First-principles data

[ωB97M-V/SMD//B3LYP-D4] first intermediate in the aqueous cleavage of the Ga-O bond of Ga(OH)2(H2O)-OIn(OH)2(H2O) (a cluster model of an oxide of In, Ga, Zn or Sn, such as IGZO or ITO) by HF with H3O⁺, 3 further explicit waters, etchant at 1 mol/L, its parts already together, a path on which the metal first binds the new group; at this point: with the bond whole and a new group other than water on the metal: WBI of the Ga–O bond to the leaving group = 0.53, IAO net charge q(Ga) of the central atom = 1.44 e, partial charge on the leaving oxygen from intrinsic atomic orbital analysis = -0.85 e, bond order (Wiberg) of the new Ga–F linkage = 0.59
[ωB97M-V/SMD//B3LYP-D4] intermediate in the aqueous cleavage of the Ga-O bond of Ga(OH)2(H2O)-OZn(OH)(H2O)2 (a cluster model of an oxide of In, Ga, Zn or Sn, such as IGZO or ITO) by H3PO4, 3 further explicit waters, etchant at 1 mol/L, a path on which the metal first binds the new group; at this point: with the bond whole and a new group other than water on the metal: WBI of the Ga–O bond to the leaving group = 0.57, IAO net charge q(Ga) of the central atom = 1.36 e, partial charge on the leaving oxygen from intrinsic atomic orbital analysis = -0.98 e
[ωB97M-V/SMD//B3LYP-D4] the first transition state in the aqueous cleavage of the Ga-O bond of GaF2(H2O)-OGa(OH)2(H2O) (a cluster model of Ga2O3) by HF, 3 further explicit waters, etchant at 1 mol/L, a path on which the metal first binds the new group; at this point: Ga-F forms and H transfer: WBI of the Ga–O bond to the leaving group = 0.47, IAO net charge q(Ga) of the central atom = 1.41 e, partial charge on the leaving oxygen from intrinsic atomic orbital analysis = -0.83 e, Ga-F Wiberg bond order (forming bond) = 0.08
[ωB97M-V/SMD//B3LYP-D4] the second transition state in the aqueous cleavage of the Ga-O bond of Ga(OH)2(H2O)-OSn(OH)3 (a cluster model of an oxide of In, Ga, Zn or Sn, such as IGZO or ITO) by H2O2 (keeping its O-O bond), 3 further explicit waters, etchant at 1 mol/L, a path on which the metal first binds the new group; at this point: Ga-O breaks: WBI of the Ga–O bond to the leaving group = 0.10, IAO net charge q(Ga) of the central atom = 1.35 e, partial charge on the leaving oxygen from intrinsic atomic orbital analysis = -0.88 e
[ωB97M-V/SMD//B3LYP-D4] second transition state in the aqueous cleavage of the Ga-O bond of Ga(OH)2(H2O)-OSn(OH)3 (a cluster model of an oxide of In, Ga, Zn or Sn, such as IGZO or ITO) by oxalic acid, 3 further explicit waters, etchant at 1 mol/L, a path on which the metal first binds the new group; at this point: Ga-O forms: WBI of the Ga–O bond to the leaving group = 0.48, IAO net charge q(Ga) of the central atom = 1.34 e, partial charge on the leaving oxygen from intrinsic atomic orbital analysis = -0.83 e, Ga-O Wiberg bond order (forming bond) = 0.07
[ωB97M-V/SMD//B3LYP-D4] first transition state in the aqueous cleavage of the Ga-O bond of [Ga(OH)3-OSi(OH)3]⁻ (a cluster model of a silicate of Ga) by H2O2 (keeping its O-O bond), 3 further explicit waters, etchant at 1 mol/L, a path on which the metal first binds the new group; at this point: Ga-O forms and H transfer: WBI of the Ga–O bond to the leaving group = 0.64, IAO net charge q(Ga) of the central atom = 1.36 e, partial charge on the leaving oxygen from intrinsic atomic orbital analysis = -1.01 e, Ga-O Wiberg bond order (forming bond) = 0.07
[ωB97M-V/SMD//B3LYP-D4] second transition state in the aqueous cleavage of the Ga-O bond of Ga(OH)2(H2O)-OIn(OH)2(H2O) (a cluster model of an oxide of In, Ga, Zn or Sn, such as IGZO or ITO) by HF, 3 further explicit waters, etchant at 1 mol/L, a path on which the metal first binds the new group; at this point: Ga-O breaks: WBI of the Ga–O bond to the leaving group = 0.08, IAO net charge q(Ga) of the central atom = 1.38 e, partial charge on the leaving oxygen from intrinsic atomic orbital analysis = -0.94 e
[ωB97M-V/SMD//B3LYP-D4] second transition structure along the aqueous pathway for H3O⁺-assisted Ga–O scission by HF in Ga2O3 modeled as a GaF2(H2O)-OGa(OH)2(H2O) cluster, 3 further explicit waters, etchant at 1 mol/L, its parts already together, a path on which the metal first binds the new group; at this point: Ga-O breaks: WBI of the Ga–O bond to the leaving group = 0.08, IAO net charge q(Ga) of the central atom = 1.49 e, partial charge on the leaving oxygen from intrinsic atomic orbital analysis = -0.88 e
[ωB97M-V/SMD//B3LYP-D4] second intermediate in the aqueous cleavage of the Ga-O bond of [Ga(OH)3-OSi(OH)3]⁻ (a cluster model of a silicate of Ga) by HF with H3O⁺, 3 further explicit waters, etchant at 1 mol/L, its parts already together, a path on which the metal first binds the new group; at this point: with the bond whole and a new group other than water on the metal: WBI of the Ga–O bond to the leaving group = 0.37, IAO net charge q(Ga) of the central atom = 1.38 e, partial charge on the leaving oxygen from intrinsic atomic orbital analysis = -0.86 e, bond order (Wiberg) of the new Ga–F linkage = 0.53